r²SCAN+rVV10 run on Ta(NMe2)5 adsorbed on bare wurtzite ZnO(10-10), molecularly adsorbed at 0.54 per nm² finished: shortest adsorbate–surface Ta–O distance = 2.12 angstrom, shortest adsorbate–surface N–Zn distance = 2.04 angstrom, largest-magnitude change in Ta-N bond length on adsorption (signed) = 0.256 angstrom, largest-magnitude change in C-N bond length on adsorption (signed) = 0.037 angstrom